Computed values

* Hf4S3Se3Te2 (space group P1), neutral Te-on-Se antisite (site 2 of 3), 24-atom cell: HSEsol mean density of states in a window of roughly ±0.4 eV centred on EF 0.131 states/eV per atom
* intermetallic Sr₂Ni₄Ga₃Sn (space group #21), Pb_Ga (4-fold site), sublattice concentration 1/9: r²SCAN mean density of states in a window of roughly ±0.4 eV centred on EF 0.562 states/eV per atom
* Hf₃SSe₃Te₂ (space group #156), Sb_S, sublattice concentration 1/4: r2SCAN+rVV10 mean density of states in a window of roughly ±0.4 eV centred on EF 0.196 states/eV per atom
* AgInGa2 (space group P4/mmm), neutral In-on-Ag antisite, 32-atom cell: HISS mean density of states in a window of roughly ±0.4 eV centred on EF 0.305 states/eV per atom
* LaHf2Pd9 (space group P4/mmm): r²SCAN mean density of states in a window of roughly ±0.4 eV centred on EF 0.124 states/eV per atom
* Ta3W5 (space group Im-3m), neutral N interstitial, 32-atom cell: HSE06 mean density of states in a window of roughly ±0.4 eV centred on EF 0.372 states/eV per atom
* intermetallic Nb₁₅In (space group #221): HSE06 mean density of states in a window of roughly ±0.4 eV centred on EF 0.869 states/eV per atom
* scandium indium telluride (Sc₁₀In₃Te₃) (space group #189), Ga_In, sublattice concentration 1/6: r²SCAN mean density of states in a window of roughly ±0.4 eV centred on EF 0.767 states/eV per atom
* CaPtP (space group P-3m1), neutral Pt vacancy, 54-atom cell: r2SCAN+SOC (remark: doubtful) mean density of states in a window of roughly ±0.4 eV centred on EF 0.412 states/eV per atom
* intermetallic PtAu (space group #123): r2SCAN+SOC mean density of states in a window of roughly ±0.4 eV centred on EF 0.809 states/eV per atom
* Ca3Au4Zn7 (space group P-1): r²SCAN mean density of states in a window of roughly ±0.4 eV centred on EF 0.382 states/eV per atom
* intermetallic MgZr₃Ti₂ (space group #123), Ag_Mg, sublattice concentration 1/4: r2SCAN+rVV10 mean density of states in a window of roughly ±0.4 eV centred on EF 1.076 states/eV per atom
* intermetallic HfZrMoIr (space group #216), V_Ir[0], 32 atoms per supercell: r2SCAN+SOC mean density of states in a window of roughly ±0.4 eV centred on EF 0.852 states/eV per atom
* ordered W₀.₈₇₅Mo₀.₁₂₅ (space group #166): HSE06 mean density of states in a window of roughly ±0.4 eV centred on EF 0.367 states/eV per atom
* ordered Nb₂In₀.₅Ga₀.₅C (space group #187): rev-vdW-DF2 mean density of states in a window of roughly ±0.4 eV centred on EF 0.425 states/eV per atom
* 6R-TaSe2 (space group R3m), Bi substituting for Se (site 1 of 4), 1 in 16: SCAN+rVV10 (remark: doubtful: the cells may differ in a second way, such as a distortion that only some of them made, so their differences needn't come from the stated change) mean density of states in a window of roughly ±0.4 eV centred on EF 0.517 states/eV per atom
* intermetallic Sc₂PdAg (space group #225): MS-B86bl mean density of states in a window of roughly ±0.4 eV centred on EF 0.707 states/eV per atom
* Zr5SnSb2 (space group C2/c): HSE06 mean density of states in a window of roughly ±0.4 eV centred on EF 0.604 states/eV per atom
* intermetallic TiAl₂ (space group #141), Hg_Al (next to 6 Al and 6 Ti), sublattice concentration 1/16: HSE06 mean density of states in a window of roughly ±0.4 eV centred on EF 0.325 states/eV per atom
* intermetallic Cr₃MnGa₂ (space group #99), Cr_Mn[0], 24 atoms per supercell: AM05 mean density of states in a window of roughly ±0.4 eV centred on EF 0.787 states/eV per atom
* intermetallic Nb₃V₈Ru (space group #160): HSE06 mean density of states in a window of roughly ±0.4 eV centred on EF 0.477 states/eV per atom
* zirconium zinc nitride (Zr₃ZnN) (space group #63), V_Zr[0] (15-fold site), 30 atoms per supercell: LDA mean density of states in a window of roughly ±0.4 eV centred on EF 0.692 states/eV per atom
* scandium digermanide (space group #15): r²SCAN mean density of states in a window of roughly ±0.4 eV centred on EF 0.389 states/eV per atom
* Hf3ZrIr4Sb4 (space group P-42m): PBEsol mean density of states in a window of roughly ±0.4 eV centred on EF 0.319 states/eV per atom, Hill shear modulus 63.89 GPa, Hill-averaged Young's modulus 168.4 GPa, elastic stiffness coefficient c11 251.1 GPa, elastic stiffness coefficient c12 108.7 GPa, elastic stiffness coefficient c13 107.4 GPa